Simulation summary

## tetragonal BaIr₂B₂ (I4/mmm, No. 139)
r²SCAN results
main component Vzz of the EFG tensor at Ir: 33.6 ×10²¹ V/m²
iridium electric field gradient (EFG) asymmetry parameter: 0.00

## trigonal Rb₃Ag₂CrF₉ (P3̄m1, No. 164)
HSE06 results
largest magnitude of the magnetisation integrated over one Cr-centred atomic sphere: 2.59 Bohr magnetons
largest magnitude of the magnetisation integrated over one Ag-centred atomic sphere: 0.33 Bohr magnetons
largest magnitude of the magnetisation integrated over one F-centred atomic sphere: 0.20 Bohr magnetons

## Magnéli phase V₄O₇
r²SCAN0 results
heat of formation: -3.0 eV atom⁻¹
measured: formation enthalpy -635 kcal/mol (298 K)

## orthorhombic EuAu (Pnma, No. 62)
r²SCAN results
Au quadrupolar coupling constant CQ (absolute value): 169 MHz
highest-frequency Au NQR line: 92.0 MHz

## hexagonal PuOs₃B₂ (P6/mmm, No. 191), 189Os Mössbauer spectrum
r²SCAN results
Os quadrupole interaction eQV_zz: 13.23 mm/s
main component Vzz of the EFG tensor at Os: 18.6 ×10²¹ V/m²

## hexagonal Al(IO₃)₃ (P6₃, No. 173)
r²SCAN results
electron-polaron mass m_pol: 1.3 m_e

## cubic ordered In₀.₈₇₅Ga₀.₁₂₅P (F4̄3m, No. 216), In interstitial (Inᵢ), in the growth limit that most favours this defect
r²SCAN+rVV10 with HSE06 band edges results
remark: further charges may be stable
defect formation energy ΔHD,q (q = +3, EF = EV): 0.66 eV
defect formation energy ΔHD,q (q = +2, EF = EV): 0.91 eV
defect formation energy ΔHD,q (q = +1, EF = EV): 1.41 eV
defect formation energy ΔHD,q (q = 0, EF = EV): 2.81 eV

## hexagonal Y₃IrAl₃SnSi (P6̄, No. 174)
r²SCAN results
main component Vzz of the EFG tensor at Ir: 0.92 ×10²¹ V/m²
iridium electric field gradient (EFG) asymmetry parameter: 0.00
Ir quadrupolar coupling constant CQ (absolute value): 18.2 MHz
highest-frequency Ir NQR line: 9.08 MHz

## tetragonal LaAuAl₃ (I4mm, No. 107)
r²SCAN results
Au quadrupolar coupling constant CQ (absolute value): 15.6 MHz
highest-frequency Au NQR line: 7.81 MHz

## trigonal CaScPt₂Zn₂ (P3̄m1, No. 164)
r²SCAN results
main component Vzz of the EFG tensor at Pt: 18.9 ×10²¹ V/m²
platinum electric field gradient (EFG) asymmetry parameter: 0.00

## triclinic C₈H₁₀FeO₄ (P1̄, No. 2)
r²SCAN+rVV10 shifted to the HSE06 gap results
static index of refraction (electronic only): 1.68
ε_inf: 2.83
refractive index n (λ = 589 nm): 1.73
birefringence in the long-wavelength limit: 0.244
birefringence at a wavelength of 589 nm: 0.353
constringence: 9.8

## tetragonal Zr₂Co₂Ir₂ZnAl (P4̄m2, No. 115)
r²SCAN results
Ir quadrupolar coupling constant CQ (absolute value): 42.3 MHz
highest-frequency Ir NQR line: 23.4 MHz

## monoclinic K₄AuICl₂ (P2/m, No. 10)
r²SCAN+rVV10 results
main component Vzz of the EFG tensor at Au: 4.13 ×10²¹ V/m²
gold electric field gradient (EFG) asymmetry parameter: 0.30
Au quadrupolar coupling constant CQ (absolute value): 54.6 MHz
highest-frequency Au NQR line: 27.7 MHz

## Ho3TaO7 (C2221)
r²SCAN results
electron-polaron mass m_pol: 3.9 m_e

## monoclinic BaTeSe₄ (C2/c, No. 15)
r²SCAN+rVV10 results
E_hull: 93 meV per atom

## layered monoclinic GeSe₂, hole carriers
HSE06 results
peak τ-scaled power factor σS²/τ at 900 K: 11 ×10¹⁰ W/(m K² s)

## Ti3Sn (Pmmn)
r²SCAN + spin-orbit coupling results
magnetocrystalline anisotropy K: 0.018 MJ/m³
magneto-crystalline anisotropy energy E_MCA: 0.0027 meV per magnetic atom

## SrCuAuGe2 (I-4m2)
r²SCAN results
G: 31.8 GPa
modulus of elasticity in tension: 84.1 GPa
universal elastic anisotropy index: 0.63

## trigonal Zr₂AuZn₆ (P3̄m1, No. 164)
r²SCAN results
Au quadrupolar coupling constant CQ (absolute value): 105 MHz
highest-frequency Au NQR line: 52.3 MHz

## Ag3CuF7 (Cc)
r²SCAN+U results
computed energy band gap: 0.4 eV

## monoclinic NiPdI₄ (C2/m, No. 12)
r²SCAN+U+rVV10 shifted to the HSE06 gap results
static index of refraction (electronic only): 2.96
ε_inf: 8.92
refractive index n (λ = 589 nm): 2.70
birefringence in the long-wavelength limit: 0.956
birefringence at a wavelength of 589 nm: 1.750
threshold energy for direct absorption of 1 per micrometer: 1.03 eV

## tetragonal chalcocite (Cu₂S), hole carriers
HSE06 + spin-orbit coupling results
Seebeck coefficient S at T = 300 K and doping concentration 1e+18 cm⁻³: 718 uV/K
Seebeck coefficient S at T = 300 K and doping concentration 1e+19 cm⁻³: 519 uV/K
Seebeck coefficient S at T = 300 K and doping concentration 1e+20 cm⁻³: 324 uV/K
Seebeck coefficient S at T = 300 K and doping concentration 1e+21 cm⁻³: 144 uV/K

## CuAl3Se5 (P1)
r²SCAN results
rms displacement of Cu along the a axis at 298 K: 0.134 angstrom
u_rms(Cu) along b at 298 K: 0.128 angstrom
√⟨u_c²⟩ of Cu at 298 K: 0.141 angstrom
rms displacement of Al along the a axis at 298 K: 0.099 angstrom
u_rms(Al) along b at 298 K: 0.098 angstrom
√⟨u_c²⟩ of Al at 298 K: 0.100 angstrom

## film of a-Al₀.₉Ti₀.₁O₁.₅₅ on WS₂ monolayer
r²SCAN results
remark: a learned potential made the glass; this method failed its lab check
gate dielectric density: 2.996 g/cm3
ion-clamped dielectric constant of the insulator: 2.856

## MgMnP2O7 (C2)
r²SCAN+U results
single-axis rms displacement u_rms (Mg, 0 K): 0.051 angstrom
single-axis rms displacement u_rms (Mn, 0 K): 0.048 angstrom
single-axis rms displacement u_rms (P, 0 K): 0.039 angstrom
single-axis rms displacement u_rms (O, 0 K): 0.058 angstrom

## stannite Cu2HgSiTe4 (I-42m)
GW (G0W0 from HSE06) results
computed energy band gap: 1.1 eV

## monoclinic HfTi₅N₅ (C2/m, No. 12), neutral Hf vacancy (V_Hf), hafnium chemical potential at its upper limit
r²SCAN results
remark: ends as Ti on Hf's site beside a vacancy of Ti
E_f: 2.4 eV

## m-ZrO₂, Cl-Si pair (Cl_O–Si_Zr)
HSE06 results
transition level ε(-1/+1) measured down from the CBM: 0.39 eV

## CdInSbTe (R3m), Mn on In's site, in the growth that favours it most
r²SCAN+rVV10 with HSE06 band edges results
defect formation energy ΔHD,q (q = 0, EF = EV): 1.06 eV
defect formation energy ΔHD,q (q = -1, EF = EV): 1.21 eV

## tetragonal CrRh₂Zn (P4/mmm, No. 123)
r²SCAN + spin-orbit coupling results
m_orb(Cr) for M ∥ c: 0.007 Bohr magnetons
orbital contribution to the Cr magnetic moment with spins oriented along the a axis: 0.002 Bohr magnetons

## orthorhombic SrCu₂O₃ (Cmmm, No. 65)
r²SCAN shifted to the HSE06 gap results
constringence: 8.2

## P2₁/c Bi₂O₃(111̄)/P4₂/nmc ZrO₂(101)
r²SCAN+rVV10 with HSE06 band edges results
remark: this method missed its lab check
barrier height for electrons going from ZrO₂ to Bi₂O₃: -1.30 eV